the abstraction reaction IrH(PF3)4 + H → Ir(PF3)4 + H2 in the gas phase was studied in ωB97X-D3(BJ), where its entropy of reaction at 298 K and 1 bar equals 22.1 J/(mol K) and its ΣZPE(products) − ΣZPE(reactants) equals 4.1 kJ/mol. A Cl atom (bonded to 2 Al of the surface) of reacted ClF3 (split into Cl (on Al) and 3 × F (on Al)) on adsorbate-free Al(111) (adsorbed at a surface density of 0.91 × 10¹⁴ per cm²) was studied in r2SCAN ΔSCF on r2SCAN+rVV10 geometries (remark: not checked against measurements; other products may be lower), where its E_B(Cl 2p3/2) + Φ(adsorbate-free surface) − E_B(Cl 2p3/2 of Cl bonded to 3 F in gas-phase ClF3) equals -9.41 eV, its chlorine 2p3/2 chemical shift (initial-state part, relative to chlorine bonded to 3 F in ClF3 vapour, after adding the work function of the surface without adsorbates) equals -6.04 eV and its final-state (FS) term of the Cl 2p3/2 CLS (ref. Cl bound to 3 F in ClF3 gas, adsorbate-free surface WF added) equals -3.37 eV. A Ti atom (in C3H8O2Ti; bonded to 2 O, and to 2 O of the surface) of the adsorbed product of the step (O)2Ti(OiPr)2* + H2O → (O)2Ti(OH)(OiPr)* + iPrOH (earlier: Ti(OiPr)4 binds at O-H and loses OiPr as iPrOH, then the grafted group loses OiPr as iPrOH to another O-H) on anatase TiO2(001) hydroxylated to 4.7 terminal OH groups/nm² (adsorbed at a surface density of 0.78 × 10¹⁴ per cm²) was studied in HSE06 ΔSCF on r2SCAN+rVV10 geometries (remark: not checked against measurements; the real surface's full reconstruction is left out; the product may have lower forms; less sure for a transition metal in a compound), where its core-level Ti 2p3/2 binding-energy shift (relative to Ti bonded to 4 O in gaseous Ti(OiPr)4) equals 0.48 eV. Within r2SCAN ΔSCF, an O atom (bonded to 1 W at 2.00 Å and 2 Zr at 2.09 to 2.12 Å; 3.4 Å from the defect's centre; 2.1 Å into the orthorhombic Hf0.5Zr0.5O2 from the electrode's outer plane that the polarization points towards) at C on O's site (in the electrode's outer plane that the polarization points towards) in a stack of orthorhombic Hf0.5Zr0.5O2 sandwiched between W(001) electrodes with 6.0 additional O atoms/nm² (remark: atoms' shifts narrowly missed their lab check; one small model of the interface; the stack has a lower, rebuilt form; atoms move off their sites) is found to have an O 1s BE shift vs. the same atom without the defect of 0.77 eV. Within HSE06, near-interfacial O_i defect in an a-La2O3/a-SiO2 stack (inside the amorphous La2O3 film, 3.2 Å off interface 1, +2 state bonded to 4 lanthanum and 1 oxygen, -2 state bonded to 4 lanthanum) (remark: one site in one model; its depth differs with its charge; this method missed its lab check) is found to have an isotropic HFCC (17O) of the atom with the largest spin population, charge state -1 of -51.6 MHz. Within ωB97M-V//ωB97X-D3(BJ), the gas-phase reaction Mo(N(CH3)2)4 + cyclo[NHSiH2NHSiH2] → Mo(cyclo[NSiH2NHSiH2])(N(CH3)2)3 + HN(CH3)2 (second reactant: a molecular model of a silazane ring of two Si; surface modeled: silicon nitride) (remark: not checked against measurements; a structure keeps a stray imaginary mode) is found to have a Δ_rH(298 K) of -1.2 kJ/mol, a molar Gibbs energy change on reaction at 100 °C and a pressure of 1 bar of -7.3 kJ/mol, a molar Gibbs energy change on reaction at 200 °C and a pressure of 1 bar of -8.4 kJ/mol, a molar Gibbs energy change on reaction at 300 °C and a pressure of 1 bar of -9.3 kJ/mol and a molar Gibbs energy change on reaction at 400 °C and a pressure of 1 bar of -10.1 kJ/mol. B diffusion along the coincident-site Cu(111)/TaN(0001) heterointerface (N-terminated, WC-type TaN) (4:3 coincidence cell, rotation angle 30°, TaN strained by -0.6% and -0.6%) was studied in RPBE (remark: the same calculation in r2SCAN missed its lab check; an idealized interface), where its segregation energy relative to the most stable site in bulk Cu (negative = favourable) equals -1.07 eV. Within r2SCAN+rVV10, the removal of one surface atom as H2O(g) on reconstructed α-cristobalite SiO2(101) with NH2, after adsorbing 3.7 HCl per nm² (surface area of 1.63 nm² per cell) (remark: not checked against measurements; an upper bound; the surface is metastable, as it has a lower form) is found to have an energy of removal at the most favourable site found, using surface ligands where any are needed of 5.31 eV. missing N atom near the interface of a Si2N2O film on Si(001) (d = 0.4 Å from interface 1 into a-Si2N2O, local coordination 3 × Si) was studied in HSE06 (remark: one site in one model; this method missed its lab check), where its spacing of the (q/q−1) and (q+1/q) charge transition levels, U_eff = ε(q/q−1) − ε(q+1/q), at q = 0 equals -0.74 eV. An O atom (bonded to 1 In and 3 Zn; 2.86 Å from the defect) at an O vacancy holding two H (charge +2; as one H on metal and a hydroxyl; the missing O was bonded to 4 Zn; nearest metals Zn at 1.8 Å, Zn at 2.1 Å, Zn at 2.7 Å, Zn at 2.9 Å and Ga at 3.5 Å) in non-crystalline In–Ga–Zn oxide with [In]:[Ga]:[Zn] = 1:3:6 was studied in r2SCAN (remark: not checked against measurements; a learned potential made the glass; without the cell's charged background, about 0.2 eV higher per unit of positive charge; with the core hole its sign may differ), where its O 1s binding energy shift without final-state effects, relative to the O average in the defect-free film equals -0.21 eV and its defect-induced initial-state shift in the O 1s binding energy of the same atom equals 0.28 eV. Within HSE06 on r2SCAN geometries, a Ga atom (bonded to 4 O; 2.41 Å from the defect) at interstitial H (charge +1; as a hydroxyl; nearest metals Zn at 2.3 Å, Zn at 2.3 Å, Ga at 2.4 Å, Zn at 2.5 Å and Ga at 3.0 Å) in amorphous Ga-Zn oxide (Ga:Zn = 1:1) (remark: such values missed their lab check; a learned potential made the glass) is found to have a ⁷¹Ga quadrupole coupling constant (C_Q) of 20.0 MHz. Within RPBE, pristine fcc Cu (tension normal to (55-1) at 0 K, lateral lattice fixed, no shear, smallest cell so no slip is possible, tensile stress positive) is found to have a normal component of stress at 31.5% extension of 16.6 GPa, a normal component of stress at 33% extension of 16.6 GPa, a normal component of stress at 36% extension of 16.5 GPa and a normal component of stress at 39% extension of 16.3 GPa. O2(ad) → 2 O(ad) on the MeCp-precovered Ir(211) surface, 1.6 MeCp per nm² (in-plane cell area 1.82 nm²) was studied in RPBE//rev-vdW-DF2 (remark: any barrier to entering the layer is left out; no saddle was found on the path), where its apparent activation energy along the proposed path, relative to the reactant in the gas phase equals -2.03 eV. Within LAK on r2SCAN geometries, an O atom (bonded to 3 Ga; 3.39 Å from the defect) at interstitial H (charge +1; as a hydroxyl; nearest metals Ga at 2.4 Å, Zn at 2.5 Å, Ga at 3.0 Å, Ga at 3.1 Å and Ga at 3.2 Å) in amorphous Ga-Zn-O with Ga:Zn = 5:1 (remark: such values missed their lab check; a learned potential made the glass) is found to have a nuclear quadrupole coupling constant C_Q of ¹⁷O of 5.33 MHz. Within ωB97M-V/SMD//B3LYP-D4, Si–N bond cleavage by aqueous HF2⁻ in the silicon nitride cluster model Si(OH)3-NHSiH3 (2 additional explicit H₂O, etchant at 1 mol L⁻¹, associative reaction path) (remark: this method missed its lab check) is found to have a Gibbs free energy of the product complex relative to the separated reactants at 25 °C of -26.0 kJ/mol. Within HISS, O vacancy near the amorphous Y2O3/amorphous SiO2 interface (d = 5.3 Å from interface 1 into a-Y2O3, local coordination 3 × Y) (remark: one site in one model; a lower structure may be missing; the same calculation in HSE06 missed its lab check) is found to have a spacing of the (q/q−1) and (q+1/q) charge transition levels, U_eff = ε(q/q−1) − ε(q+1/q), at q = +1 of 0.59 eV. the gas-phase proton-transfer reaction SiHClI2 + HI → SiHI3 + HCl was studied in transition-state theory with Eckart tunneling on r2SCAN-D4//ωB97X-D3(BJ) (remark: the same calculation in ωB97M-V missed its lab check on rates), where its decadic logarithm of the reaction rate constant in cm³ per molecule per second at 100 °C in the high-pressure limit equals -34.9, its decadic logarithm of the reaction rate constant in cm³ per molecule per second at 200 °C in the high-pressure limit equals -30.3, its decadic logarithm of the reaction rate constant in cm³ per molecule per second at 300 °C in the high-pressure limit equals -27.3 and its decadic logarithm of the reaction rate constant in cm³ per molecule per second at 400 °C in the high-pressure limit equals -25.2. The point defect Si_{Hf} in HfSiO4 (space group No. 141) (spin magnetic moments of 1 and 0 μB in charge states -1 and -2, respectively) was studied in DD-r2SCAN (remark: such values missed their lab check), where its emission linewidth at 0 K for hole capture by the -2 charge state equals 0.70 eV. Within r2SCAN, an O atom (bonded to 1 In and 2 Ga; 3.49 Å from the defect) at interstitial H (charge +1; as a hydroxyl; nearest metals Ga at 2.5 Å, In at 2.7 Å, In at 2.7 Å, Ga at 2.8 Å and In at 3.1 Å) in amorphous In-Ga-O with In:Ga = 1:1 (remark: such values missed their lab check; a learned potential made the glass) is found to have a nuclear quadrupole coupling constant C_Q of ¹⁷O of 4.69 MHz and an electric field gradient asymmetry parameter of 0.57. Within HSE06, the (W_{Hf}–Al_{Hf}) defect complex in m-HfO2 (charge -1, spin 1, about C1 symmetry, nucleus: Hf with 7 O at 2.04 to 2.25 Å, 3.45 Å from the atom with the most spin) (remark: hardly checked against measurements for such a metal; the isotropic part lacks core polarization) is found to have a hafnium-177 hyperfine interaction tensor eigenvalue closest to zero of 7.08 MHz, a hafnium-177 hyperfine interaction tensor eigenvalue with the middle absolute value of 7.54 MHz and a principal component of A(¹⁷⁷Hf) with the largest absolute value of 8.09 MHz. Within PBEsol ΔSCF on r2SCAN+rVV10 geometries, a C atom (bonded to 3 H and Si; one of 2 alike) of intact adsorbed SiMe2(NMe2)2 on bare Pd(111) (coverage 0.95 per nm²) (remark: not checked against measurements) is found to have a vacuum-referenced C 1s binding-energy shift (work function of the adsorbate-free surface added) vs. gas-phase SiMe2(NMe2)2 (C bonded to 3 H and Si) of -0.08 eV. Within r2SCAN, the point defect Va_{Se} in zincblende ZnSe (charge +2, atom: Zn with 3 Se at 2.37 Å, 3.1 Å from the defect) is found to have a net Bader charge on Zn in the ground state of 0.77 e and a defect-induced change in the Bader charge on zinc of -0.03 e. an NbOI2-type monolayer of TaOBrI (Br above, I below) (in a form with no polar shift, on the polar form's lattice) was studied in r2SCAN+rVV10 (remark: not checked against measurements; it has no polar well), where its relative energy (polar phase set to zero) equals 0.0 meV per 8-atom cell. A metal with a share of the trapped electrons at interstitial H (charge -1; with two electrons trapped on metals) in non-crystalline In–Ga–Zn oxide with [In]:[Ga]:[Zn] = 1:4:1 was studied in LAK ΔSCF on r2SCAN geometries (remark: not checked against measurements; a learned potential made the glass; without the cell's charged background, about 0.2 eV higher per unit of positive charge; some sites may ionize in a larger cell; most sites include a lasting rearrangement of the glass; most sites are probably less stable than at charge +1), where its average Ga 2p chemical shift at 17 gallium sites from the mean gallium binding energy in the defect-free film equals -0.56 eV, its lowest Ga 2p binding energy shift among 17 Ga sites with respect to the Ga average in the defect-free film equals -1.18 eV and its Ga 2p core-level binding energy shift relative to the Ga average in the defect-free film (maximum over 17 sites where the atom is Ga) equals 0.04 eV. the CO/IrO2(110) adsorption system with a bare substrate (adsorbed without dissociation, 0.83/nm²) was studied in RPBE (remark: the same calculation in r2SCAN+rVV10 missed its lab check; the thin slab distorts), where its adsorption energy, defined as E(adsorbate/surface) − E(surface) − E(free adsorbate) equals -1.98 eV. Within r2SCAN, an O-vacancy defect near the SiO2–4H-SiC(1-100) interface (d = 4.4 Å from interface 1 into a-SiO2, local coordination 2 × Si) (remark: one site in one model; a metastable level in HSE06; the same calculation in HSE06 missed its lab check) is found to have a (+2/+1) charge transition level above the VBM of 4H-SiC of 0.66 eV. Within r2SCAN ΔSCF, an O atom (bonded to 1 Hf at 1.98 Å and 3 Ta at 2.06 to 2.49 Å; 1.1 Å from the defect's centre; 1.2 Å outside the electrode's outer plane) at an N vacancy (0.3 Å outside the electrode's outer plane) in a stack of TaN(001)/a-HfO2/TaN(001) MIM structure with 4.8 added oxygen atoms per nm² (remark: atoms' shifts narrowly missed their lab check; one small model of the interface; the stack has a lower, rebuilt form; includes a wider rearrangement of the stack; atoms move off their sites; the oxide's binding energies are probably too high) is found to have an O 1s XPS peak position in binding energy (E_F = 0, calibrated to one measured peak) of 531.30 eV. Within r2SCAN+rVV10, one NO molecule in SiBCN glass (H atomic fraction 8%, model stoichiometry Si28B24N54C8H10) (at the limiting aperture of a single model cell, centered 1.73 Å from the closest atom of the undeformed glass, with a nearest contact of 2.03 Å from diffusant O to network H) (remark: not checked against measurements; the glass is a bond-switching model; the search can miss sites where the gas takes an electron or reacts; for the intact gas, which may also react with the glass; what the saddle joins is unconfirmed; the barrier is only a lower bound for its path; the top is approximate, as no saddle converged) is found to have an E_TS − E_gas for permeation (TS: highest point of the easiest path through the glass, gas: free-gas reference state) of 0.10 eV, an E_TS − E_min for diffusion (TS: highest point of the easiest path through the glass, min: lowest-energy site) of 0.60 eV and a zero-point contribution to the permeation barrier of 0.04 eV. Within a mean-field microkinetic model on rev-vdW-DF2 (worse than guessing on published processes), an AB-type thermal ALD process for Ru on Ru(10-15) (A = Ru(DMPD)2, B = O2) (doses: 10 Pa for 2 s then 100 Pa for 10 s, with 5 s purges, dmpd: 2,4-dimethylpentadienyl) (remark: this model missed its lab check; every site acts as a step edge in the model; the precursor already loosens a ligand as it lands; the model has no sink for the precursor's carbon, so any that stays limits growth; saturation is unsure, as dense layers rebuild the surface; no growth of Ru, with solid RuO2 favoured; that may be false, as this functional puts deposition too far uphill) is found to have a net Ru GPC at 100 °C of 0.00 atoms/nm². A C atom (bonded to O and 2 C, and to Mo of the surface; C-O 1.40 Å, C-C 1.46 to 1.51 Å, C-surface Mo 2.22 Å; one of 2 alike) of intact adsorbed Ru(acac)3 on adsorbate-free Mo(110) (adsorbed at a surface density of 0.65 × 10¹⁴ per cm²) was studied in RPBE ΔSCF on r2SCAN+rVV10 geometries (remark: not checked against measurements; partly dissociated, with a bond stretched by over 18%; at best metastable, as a reacted form is lower), where its E_B(C 1s) + Φ(adsorbate-free surface) − E_B(C 1s of C bonded to 4 H in gas-phase CH4) equals -1.17 eV. Within r2SCAN+rVV10, a gain peak (mostly the scissor of BH2 bonded to C and Si) in the infrared difference spectrum (after less before, reacting groups only, field normal to the surface, 20 cm-1 line width) of the step BH3(g) → BH2* + H* (at the two atoms of one dimer (bare Si and bare C)) on (2×1) reconstruction of clean Si(001) (in-plane cell area of 2.4 nm²) (remark: the product may have lower forms) is found to have a band position (harmonic approximation) of 1211 cm^-1. A vanadium interstitial in diamond-cubic Ge (space group No. 227) (at the measured lattice, charge +1, spin 2, about Td symmetry, nucleus: Ge with 4 Ge at 2.43 to 2.51 Å and 1 V at 2.57 Å, 2.57 Å from the atom with the most spin, mean of 4 alike) was studied in HSE06 (remark: a mean over unlike nuclei or directions; the isotropic part lacks core polarization), where its isotropic hyperfine coupling A_iso of the ⁷³Ge nucleus equals 4.55 MHz and its uniaxial part (A∥ − A_iso)/2 of the Ge-73 hyperfine tensor equals 0.19 MHz.